First-principles data

| compound | system | method | remark | reaction energy for incorporation (negative = exothermic) [eV] |
|---|---|---|---|---|
| clean GaAs(110) | reaction N (adatom) + As (top layer) → N (top layer) + As (adatom) (incorporation of an adatom), 1.35 nm² cell | HSE06-D3(BJ)//r²SCAN+rVV10 | not checked against measurements; includes a rearrangement of the surface | -0.74 |